Simulation summary

[r2SCAN] amorphous InGaZnO_x (In/Ga/Zn molar ratio 10/1/1), O atom (bonded to 4 In; 2.89 Å from the defect) at an O vacancy holding two H (charge 0; as two H on metals; the missing O was bonded to 4 In; nearest metals In at 2.1 Å, In at 2.2 Å, In at 2.3 Å, In at 2.3 Å and In at 3.4 Å) (remark: such values missed their lab check; a learned potential made the glass): quadrupole coupling C_Q of ¹⁷O = 1.32 MHz, field-gradient asymmetry η = 0.86
[HSE06 on r2SCAN geometries] amorphous InGaZnO_x (In/Ga/Zn molar ratio 4/2/3), O atom (bonded to 1 In, 1 Ga and 1 Zn at 1.84 to 2.13 Å), defect-free, melt-quenched sample 3 (remark: such values missed their lab check; a learned potential made the glass): quadrupole coupling C_Q of ¹⁷O = 4.61 MHz
[HSE06 on r2SCAN geometries] amorphous InGaZnO_x (In/Ga/Zn molar ratio 2/1/2), O atom (bonded to 3 In and 1 Ga; 3.46 Å from the defect) at interstitial H (charge +1; as a hydroxyl; nearest metals In at 2.6 Å, In at 2.7 Å, Zn at 2.7 Å, Zn at 2.8 Å and Zn at 3.0 Å) (remark: such values missed their lab check; a learned potential made the glass; the sign means little, as η is near 1): quadrupole coupling C_Q of ¹⁷O = 1.96 MHz
[r2SCAN with semicore states] amorphous In-Ga-Zn oxide (In:Ga:Zn = 1:3:2), O atom (bonded to 2 In, 1 Ga and 1 Zn at 2.02 to 2.31 Å), defect-free, quenched sample 1 (remark: such values missed their lab check; a learned potential made the glass): quadrupole coupling C_Q of ¹⁷O = 3.14 MHz
[HSE06 on r2SCAN geometries] amorphous In₂O₃, O atom (bonded to 4 In; 2.89 Å from the defect) at an O vacancy holding one H (charge +1; as H on metal; the missing O was bonded to 3 In; nearest metals In at 1.9 Å, In at 2.3 Å, In at 2.4 Å, In at 3.4 Å and In at 4.0 Å) (remark: such values missed their lab check; a learned potential made the glass): quadrupole coupling C_Q of ¹⁷O = 1.27 MHz
[LAK on r2SCAN geometries] amorphous InGaZnO4 of low density (5.53 g/cm³), O atom (bonded to 2 In, 1 Ga and 1 Zn; 3.69 Å from the defect) at an O vacancy (charge +2; the missing O was bonded to 1 In, 1 Ga and 2 Zn; nearest metals Ga at 2.4 Å, In at 2.5 Å, Zn at 2.5 Å, Zn at 2.8 Å and Ga at 3.2 Å) (remark: such values missed their lab check; a learned potential made the glass): quadrupole coupling C_Q of ¹⁷O = -2.08 MHz
[HSE06 on r2SCAN geometries] amorphous In-Ga-Zn oxide (In:Ga:Zn = 5:1:6), O atom (bonded to 3 In at 2.03 to 2.09 Å), defect-free, quenched sample 4 (remark: such values missed their lab check; a learned potential made the glass): quadrupole coupling C_Q of ¹⁷O = 3.75 MHz
[LAK on r2SCAN geometries] amorphous oxide of In and Zn in the atomic ratio 1:5, O atom (bonded to 1 In and 3 Zn; 2.51 Å from the defect) at interstitial H (charge -1; as H on metal; nearest metals Zn at 1.7 Å, Zn at 1.9 Å, In at 2.5 Å, Zn at 2.6 Å and Zn at 2.7 Å) (remark: such values missed their lab check; a learned potential made the glass; usually not the lowest form at this charge): quadrupole coupling C_Q of ¹⁷O = -2.25 MHz
[r2SCAN] amorphous InGaZnO_x (In/Ga/Zn molar ratio 2/1/1), O atom (bonded to 3 In; 2.89 Å from the defect) at interstitial H (charge -1; as a hydroxyl; nearest metals Zn at 2.4 Å, Ga at 2.9 Å, In at 2.9 Å, In at 2.9 Å and In at 3.0 Å) (remark: such values missed their lab check; a learned potential made the glass; it may ionize in a larger cell; metals trap two of the electrons, and in HSE06 such forms are almost never as stable as charge +1): quadrupole coupling C_Q of ¹⁷O = 6.37 MHz, field-gradient asymmetry η = 0.84
[HSE06 on r2SCAN geometries] amorphous oxide of In and Zn in the atomic ratio 1:3, O atom (bonded to 1 In and 2 Zn; 1.51 Å from the defect) at interstitial H (charge +1; as a hydroxyl; nearest metals Zn at 2.3 Å, Zn at 2.3 Å, Zn at 2.5 Å, Zn at 2.5 Å and In at 2.6 Å) (remark: such values missed their lab check; a learned potential made the glass): quadrupole coupling C_Q of ¹⁷O = 3.66 MHz
[r2SCAN] amorphous InGaZnO_x (In/Ga/Zn molar ratio 5/1/3), O atom (bonded to 1 In and 3 Zn; 3.59 Å from the defect) at an O vacancy holding one H (charge +1; as H on metal; the missing O was bonded to 3 In and 1 Zn; nearest metals Zn at 1.6 Å, In at 2.1 Å, In at 2.6 Å, Zn at 3.0 Å and In at 3.0 Å) (remark: such values missed their lab check; a learned potential made the glass): quadrupole coupling C_Q of ¹⁷O = 2.87 MHz, field-gradient asymmetry η = 0.74
[HSE06 on r2SCAN geometries] amorphous InGaZnO_x (In/Ga/Zn molar ratio 4/1/1), O atom (bonded to 4 In; 2.77 Å from the defect) at an O vacancy holding one H (charge +1; as H on metal; the missing O was bonded to 4 In; nearest metals In at 2.0 Å, In at 2.1 Å, In at 2.2 Å, In at 2.8 Å and In at 3.7 Å) (remark: such values missed their lab check; a learned potential made the glass; the sign means little, as η is near 1): quadrupole coupling C_Q of ¹⁷O = -3.08 MHz
[r2SCAN] amorphous InGaZnO_x (In/Ga/Zn molar ratio 1/2/1), O atom (bonded to 1 In, 2 Ga and 1 Zn; 2.86 Å from the defect) at an O vacancy holding one H (charge +1; as H on metal; the missing O was bonded to 1 In and 2 Ga; nearest metals Ga at 1.9 Å, In at 2.0 Å, Ga at 2.9 Å, In at 3.1 Å and Zn at 3.3 Å) (remark: such values missed their lab check; a learned potential made the glass; includes a lasting rearrangement of the glass): quadrupole coupling C_Q of ¹⁷O = 2.40 MHz, field-gradient asymmetry η = 0.09
[r2SCAN] amorphous oxide of In and Ga in the atomic ratio 1:5, O atom (bonded to 4 Ga; to 3 Ga without the defect; 2.48 Å from the defect) at an O vacancy (charge 0; the missing O was bonded to 3 Ga; nearest metals Ga at 1.4 Å, Ga at 1.5 Å, Ga at 2.3 Å, Ga at 2.7 Å and Ga at 3.4 Å) (remark: such values missed their lab check; a learned potential made the glass; includes a lasting rearrangement of the glass): quadrupole coupling C_Q of ¹⁷O = -3.79 MHz, field-gradient asymmetry η = 0.61
[HSE06 on r2SCAN geometries] amorphous InGaZnO_x (In/Ga/Zn molar ratio 3/1/2), O atom (bonded to 1 In and 2 Zn; 2.60 Å from the defect) at an O vacancy (charge +2; the missing O was bonded to 2 In and 2 Zn; nearest metals Zn at 1.9 Å, In at 2.2 Å, In at 2.3 Å, Zn at 2.5 Å and In at 3.6 Å) (remark: such values missed their lab check; a learned potential made the glass): quadrupole coupling C_Q of ¹⁷O = 2.93 MHz
[LAK on r2SCAN geometries] amorphous In-Ga-Zn oxide (In:Ga:Zn = 2:2:1), O atom (bonded to 1 In and 2 Ga; 3.57 Å from the defect) at interstitial H (charge +1; as a hydroxyl; nearest metals Zn at 2.4 Å, Zn at 2.6 Å, In at 2.7 Å, In at 2.7 Å and In at 2.8 Å) (remark: such values missed their lab check; a learned potential made the glass): quadrupole coupling C_Q of ¹⁷O = 4.95 MHz